Simulation summary

| crystal | space group | system | theory | remark | result |
|---|---|---|---|---|---|
| Ni6SiAs | No. 123 | using the Ni6SiSb cell parameters | HISS | doubtful: the average over energy may be far from the value at the Fermi level itself, and can even change the other way | electronic DOS in a window of about ±0.2 eV centered on the Fermi energy 0.296 states/eV per atom |
| InGeGaSe3 | No. 42 | - | GGA-PBEsol | - | cell length a 5.569 Å; lattice constant b 5.585 Å; lattice constant c 17.17 Å; ρ_calc 6.144 g/cm^3; average nearest-neighbor distance 2.736 Å; mean bond length at the Se site for 5-fold coordination 2.782 Å |
| TiPtSi | No. 216 | (001) biaxial strain, ε = -0.5% | DD-RSH-CAM | - | calculated minimum direct band gap 2.498 eV |
| Nb3TaMo4 | No. 123 | - | GGA-PBEsol | - | lowest Γ-point phonon frequency excluding acoustic modes (imaginary reported as negative) 59.82 cm⁻¹ |